First-principles data

* Cs₂HI₃Cl₂ (C2/m): vdW-DF-cx calculated VBM–CBM gap 1.81 eV
* Pb2SnGeTe4 (Cmmm): HSE calculated VBM–CBM gap 0.64 eV
* niobium oxyphosphate (P4/n): HSE calculated VBM–CBM gap 4.97 eV
* antimony trichloride (P6₃/mmc): HSE calculated VBM–CBM gap 3.48 eV
* lutetium oxyhydride (F4̄3m): HSE calculated VBM–CBM gap 5.04 eV
* TlAgCdSe₂ (P3m1): HSE calculated VBM–CBM gap 0.94 eV
* BaGaH₅ (P2₁2₁2): HSE calculated VBM–CBM gap 2.98 eV
* TlMgCl3 (P63/mmc): HSE calculated VBM–CBM gap 5.53 eV
* LiBF4 (Cmcm): HSE calculated VBM–CBM gap 11.33 eV
* γ′-GaSe (R-3m): HSE calculated VBM–CBM gap 1.70 eV; vs experimental value: GaSe (layered): band gap = 2.05 eV (300 K, direct)
* LiGeBr₃ (R3c): HSE calculated VBM–CBM gap 3.50 eV
* K2PtF6 (P-3m1): HSE calculated VBM–CBM gap 4.86 eV
* RbMoO2N (Cm): HSE calculated VBM–CBM gap 1.94 eV
* CsGaO₂ (Ima2): r²SCAN calculated VBM–CBM gap 3.89 eV
* MgIn2Te4 (I-4): G0W0 with spin-orbit coupling calculated VBM–CBM gap 2.10 eV
* Ba2HfZrO6 (Fm-3m): DD-r²SCANH with spin-orbit coupling calculated VBM–CBM gap 5.80 eV